At the LAK level, full-Heusler Co₂FeSi (uniaxial [001] strain of -1.2%) shows a magnetic moment per atom of 1.50 Bohr magnetons per atom. In experiments on unstrained Co2FeSi (Fm-3m), the saturation moment per atom is 1.49 μB.

According to HSE06, HgCd₂Sn₂Te₅ in No. 44 (in the HgPb₂Sn₂Te₅ lattice) has a calculated E_gap of 0.00 eV.

At the HSE06 level, stannite Ag₂ZnSnS₄ (-0.5% isotropic strain within the (110) plane) shows a softest optical mode frequency at q = 0 (negative if unstable) of 49.23 cm⁻¹.

According to PBEsol, CuPt2Zn in I-4m2 has an E_form of -0.25 eV per atom.

At the PET-OMat-S (machine-learned potential) level, YTiB4 in Pmma (2 + 2 superlattice) shows a mean atomic volume of 10.3 Å^3/atom.

According to rev-vdW-DF2, Al4HfZrN4 in P2/m (remark: doubtful: it includes the strain energy of another functional's geometry) has a mixing energy relative to Al₂ZrN₂ and Al₂HfN₂ in the R3̄m structure of 0.374 meV/atom.

At the PBEsol level, ThCr2Si2-type SrCo₂Si₂ shows an E_form of -0.58 eV per atom.

According to r2SCAN+rVV10, Pb5STe4 in R3m has a mean atomic volume of 41.7 Å^3/atom.

At the r²SCAN level, MoRu₂Co in No. 123 shows an E_form of 0.07 eV per atom.

According to PBEsol, HfZnNi in No. 107 has a K0 of 148 GPa.

According to r²SCAN, Cd₃Zn₂S₄Se in No. 160 (-1.5% uniaxial deformation along [112̄0], cell otherwise fixed) has a softest optical mode frequency at q = 0 (negative if unstable) of 25.02 cm⁻¹.

At the rVV10 level, Bi₄P₂Se₃ in No. 164 shows a K0 of 45 GPa.